DFT results

## SnGe6C (P3m1)
r²SCAN results
computed energy band gap: 0.00 eV

## cubic hafnium(IV) oxide (Fm-3m), at 4 gigapascals
PBEsol results
computed energy band gap: 3.72 eV
lab value: HfO2 (phase not stated) at ambient pressure: band gap = 5.68 eV (approximate value)

## KSbSe2 (P2/c), +1.5% uniaxial strain along [001]
PBE results
computed lowest direct band-gap energy E_dir: 1.252 eV

## NiPtRu2 (P3m1), under biaxial strain of -1.5% in the (0001) plane
r²SCAN results
computed energy band gap: 0.00 eV

## NbTaO5 (P2/m)
PBEsol results
formation enthalpy: -2.78 eV/atom

## Pb2TiSnO6 (P4/mmm), at 4 GPa
PBEsol results
atomic volume: 12.5 Å^3/atom

## NbP (I41md), -1% biaxial strain in the (001) plane
PBEsol results
a-axis lattice constant: 3.286 Å
lattice parameter c: 11.40 Å
ρ_calc: 6.686 g/cc
⟨dNN⟩: 2.510 Å
min. Nb–1NN distance: 2.510 Å
longest Nb–X distance (X = first-shell neighbor): 2.512 Å
lab value: unstrained NbP (tetragonal, I41md): density = 6.54 g/cm³ (theoretical density); unstrained NbP (β, I41md): a = 3.34, c = 11.408 Å

## MoReS4 (R3m)
PET-OMat-S (machine-learned potential) results
remark: doubtful: it includes the strain energy of another functional's geometry
formation enthalpy: -0.56 eV/atom

## HfZr3O8 (I-42m), +0.75% biaxial strain in the (110) plane
PET-OMat-S (machine-learned potential) results
energy difference ΔE with respect to the unstrained lattice: 0.964 meV atom⁻¹
average of the two in-plane principal stresses (tension taken as positive): 1.795 GPa

## Mn2PAs (Pmn21), -1.5% biaxial strain in the (001) plane
PBEsol results
spin polarization near EF: -48.73 %
max. atomic spin moment ms: 1.459 Bohr magnetons
energy difference ΔE with respect to the unstrained lattice: 5.520 meV atom⁻¹
average of the two in-plane principal stresses (tension taken as positive): -4.827 GPa

## C14 Fe2Sc
r²SCAN results
computed energy band gap: 0.00 eV

## GeSiN2O (Cm), +0.5% [100] uniaxial strain
PBEsol results
longest N–X distance (X = first-shell neighbor): 1.848 Å

## ilmenite NaBiO3 (R-3)
LAK results
remark: doubtful: it includes the strain energy of another functional's geometry
total energy with respect to the R-3c structure: -46.40 meV atom⁻¹

## GaIn4NSb4 (Cm)
PBEsol results
computed energy band gap: 0.00 eV

## wurtzite gallium monoarsenide (P63mc), under biaxial strain of -2% in the (10-10) plane
Tersoff (force field) results
lowest optical-branch frequency at the BZ center (negative for an imaginary mode): 97.66 cm⁻¹

## Al4SbAs3 (Pmm2)
PBEsol results
ρ_calc: 3.865 g/cc
⟨dNN⟩: 2.487 Å
a-axis lattice constant: 4.102 Å
lattice parameter b: 8.213 Å
lattice parameter c: 5.796 Å
average distance from the Sb site to its 4 nearest neighbors: 2.628 Å